Task: estimate the PET-OMat-S (machine-learned potential) result for the UV$_2$O$_6$ (11-20) surface in P-31m, #162 (7.4 Å thick film).
Answer: surface formation energy 1.05 J/m2

Task: estimate the DFT-PBEsol result for RbICl6 in C2/m.
Answer: a 8.910 Å, lattice parameter b 9.148 Å and lattice constant c 7.268 Å